Computed values

Within DD-PBE0 on HSE06 geometries, Fe on Ga's site next to a vacancy of N in wurtzite GaN (P63mc) (charge +2, spin 2, about Cs symmetry, nucleus: Ga with 4 N at 1.92 to 1.95 Å, 3.24 Å from the atom with the most spin) (remark: the sign means little, as η is near 1) is found to have a quadrupole coupling eQVzz/h of ⁶⁹Ga of 7.19 MHz.
Within r²SCAN on HSE06 geometries, the oxygen vacancy next to oxygen-site nitrogen in monoclinic gallia (charge +2, spin 1/2, on the O site with 4 Ga at a mean 2.01 Å and the O site with 3 Ga at a mean 1.87 Å, about C1 symmetry, nucleus: Ga with 6 O at 1.92 to 2.09 Å, 3.43 Å from the atom with the most spin) is found to have a quadrupole coupling eQVzz/h of ⁶⁹Ga of 11.9 MHz and a net spin on the atom (in its Voronoi cell) of -0.001 electrons.
The zinc vacancy next to oxygen-site nitrogen in IGZO (#10) (Ga and Zn ordered in rows, charge -2, spin 1/2, on the O site with 2 Ga and 2 Zn at a mean 2.03 Å, about Cs symmetry, nucleus: Ga with 4 O at 1.89 to 2.05 Å and 1 N at 1.90 Å, 1.9 Å from the atom with the most spin, mean of 2 alike) was studied in DD-PBE0 on HSE06 geometries, where its quadrupole coupling eQVzz/h of ⁶⁹Ga equals -20.8 MHz and its net spin on the atom (in its Voronoi cell) equals -0.006 electrons.